First-principles data

C54-TiSi2, B-on-Si substitution adjacent to a Si vacancy, in the lowest-energy configuration along its migration path / RPBE (remark: a rival form or path lies close; not checked against measurements) / defect relaxation volume: -5.6 Å³
dissociative ionization of gaseous AlH(OH) by electron impact to give AlH + OH⁺ + 2 e⁻ / r2SCAN-D4//ωB97X-D3(BJ) (remark: not checked against measurements) / E_th (thermochemical, 0 K): 17.25 eV